* YIn2GaN4 (Cm): PBE average Y-site bond length (4 nearest neighbors) 2.225 angstrom